DFT results

## clean a-HfO2 slab, surface Hf atom (bonded to 6 O, and to O of the adsorbate; 2.0 Å below the adsorbate-free surface's top heavy atom) beside reacted acetylacetone (enol) (split into C5H7O2 (on Hf) and H (on O)), surface coverage 0.84 nm⁻²
r2SCAN ΔSCF on r2SCAN+rVV10 geometries results
remark: its lab check passed, but had no case like this; one small patch, and a learned potential made the glass; other products may be lower; less sure for a transition metal in a compound
Hf 4f7/2 CLS relative to the substrate component: 0.16 eV
Hf 4f7/2 BE shift from the substrate line (initial-state part only): 0.15 eV
final-state relaxation term in BE(Hf 4f7/2) − BE(substrate Hf 4f7/2): 0.01 eV

## nickel interstitial in hydrogenated SiCN glass, 21 at.% hydrogen, mean over the most stable site of each cell
PBEsol on r2SCAN geometries results
remark: not checked against measurements; the glass is a bond-switching model; the guest binds to a flaw of the glass in some cells
trap level Et − Ev (+2/0): 0.73 eV
trap level Et − Ev (0/-1): 1.66 eV

## amorphous 1:2:1 indium-gallium-zinc oxide, O atom (bonded to 2 Ga and 1 Zn; 3.93 Å from the defect) at interstitial H (charge -1; as a hydroxyl; nearest metals Zn at 2.5 Å, Zn at 2.5 Å, Ga at 2.6 Å, Ga at 2.6 Å and Ga at 2.9 Å)
r2SCAN results
remark: not checked against measurements; a learned potential made the glass; metals trap two of the electrons, and in HSE06 such forms are almost never as stable as charge +1; includes a lasting rearrangement of the glass; without the cell's charged background, about 0.2 eV higher per unit of positive charge; with the core hole its sign may differ
initial-state ΔBE(O 1s) vs. the O mean in the defect-free film: -0.01 eV
initial-state O 1s core-level binding energy shift relative to the same atom in the defect-free structure: 0.10 eV

## bare W(110), C atom (bonded to 3 H and C) of intact adsorbed RuCpEt(CO)2, coverage 0.88 per nm²
PBEsol ΔSCF on r2SCAN+rVV10 geometries results
remark: its lab check passed, but had no case like this
EB(C 1s) (EF = 0, calibrated to one experimental line): 284.56 eV